{"formula": "diamond cubic Si", "sg": "Fd-3m", "case": "Se on Si's site next to a vacancy of Si, charge +1, spin 1/2, about Cs symmetry, nucleus: Si with 4 Si at 2.34 to 2.38 Å, 5.92 Å from the atom with the most spin, mean of 2 alike", "xc": "DD-PBE0 on HSE06 geometries", "remark": "the isotropic part lacks core polarization", "²⁹Si isotropic hyperfine coupling constant [MHz]": -16.6, "²⁹Si anisotropic HFCC A_aniso (A∥ = A_iso + 2A_aniso) [MHz]": -3.41}